[revTPSS] orthorhombic Cs2AgF4 (No. 64): Ag spin moment = 0.54 μB